First-principles data

compound  case  theory  remark  result
Hf diffusion along the coincidence interface of Rh(111) with Al-terminated α-Al2O3(0001)  matched at 3:1 surface cells, rotated by 30°, Al2O3 strained by -2.2% and -2.2%  DFT-r2SCAN  this method missed its lab check; an idealized interface; the cell's two interfaces act on each other across the thin layer  energy of Hf in the substitutional position above its ground-state configuration there 0.00 eV; substitutional hafnium–rhodium vacancy pair energy relative to the most stable hafnium state there 0.68 eV
Hf diffusion along the Σ7 (21-30)[0001] symmetric tilt grain boundary in hcp Ru  -  DFT-PBEsol  the same calculation in r2SCAN missed its lab check  energy of Hf in the substitutional position above its ground-state configuration there 0.00 eV; substitutional hafnium–ruthenium vacancy pair energy relative to the most stable hafnium state there 1.26 eV; energy difference between the Hf interstitial or interstitialcy and the most stable state of Hf there 1.03 eV